| Compound | Symmetry | System | Theory | Result |
|---|---|---|---|---|
| La3Co2Ni4 | C2/m | (010) surface, 4.0 Å thick film | HSE06 hybrid DFT | magnetic moment 0.34 μB per atom |
| MgRhPdZn | F-43m | (110) surface, 4.3 Å thick film | r²SCAN+SOC | electronic density of states near the Fermi level (within about 0.2 eV) 0.515 states/eV per atom |
| ordered Cd0.2Zn0.8S0.4Se0.6 | R3m | - | HSE06 hybrid DFT | heat of formation -0.87 eV atom⁻¹ |
| AuBiO2 | P2_1/m | - | DFT (PBEsol) | calculated energy gap 0.82 eV |